Computed values

[DFT-r2SCAN] orthorhombic barium nitridoborate [Immm]: NN B–N separation = 1.34 Å, NN Ba–N separation = 2.83 Å, NN Ba–B separation = 2.85 Å
[r2SCAN+rVV10] orthorhombic CsLaCdS₃ [Cmcm]: NN Cd–S separation = 2.49 Å, NN La–S separation = 2.90 Å, NN Cs–S separation = 3.52 Å